DFT (PBEsol) run on Zr3VSb2As2 [P-6m2] finished: formation energy = -0.8 eV per atom